{"formula": "Ba2Cd2P3", "sg": "C2/m", "xc": "HSE06", "calculated minimum direct band gap [eV]": 0.88, "calculated SOC-corrected band gap [eV]": 0.88}
{"formula": "Cs3Re2OF10", "sg": "I4/mmm", "xc": "HSE06", "calculated minimum direct band gap [eV]": 1.80}